{"compound": "stishovite (SiO2)", "method": "PBE+D3", "energy per atom referenced to the P41212 structure [meV atom⁻¹]": 111.9}